Computed values

crystalline BP (F-43m) containing 3.12 C_P impurities per hundred P sites (1.3×10²¹ cm⁻³), periodic dopants in charge state q = 0, undoped lattice parameters from r2SCAN, w/o SOC / LAK on r2SCAN geometries (remark: not checked against measurements) / free-hole density normalized to the dopant density (p/N_dop): 1
crystalline BAs (F-43m) containing 3.12 Si_As impurities per hundred As sites (1.1×10²¹ cm⁻³), periodic dopants in charge state q = 0, undoped lattice parameters from r2SCAN, w/o SOC / HSE06 on r2SCAN geometries (remark: not checked against measurements) / free-hole density normalized to the dopant density (p/N_dop): 1 / calculated host Eg without dopants: 1.820 eV